First-principles data

compound; space group; system; theory; remark; adsorption energy per N atom relative to ½ N₂ (negative = bound, no ZPE) [eV]
TiSi2; Fddd; free-standing 2.98 nm thick (001) film, with a the shortest axis and c the longest, 14 atomic layers, with 5.1 N atoms/nm² adsorbed in an ordered layer on the top face; DFT (r2SCAN); "not checked against measurements; magnetic here, unlike the bulk, perhaps spuriously"; -1.56